Simulation summary

YGaO3 [C2/m] / SevenNet-l3i5 (machine-learned potential) / volume per atom: 14 Å^3/atom
ScAl4BN6 [P3m1] / PBEsol / volume per atom: 10 Å^3/atom
W2IrNi [Pmm2] / PBE / volume per atom: 14 Å^3/atom
MgZn4Se3Te2 [R3m] / PW91 / volume per atom: 27 Å^3/atom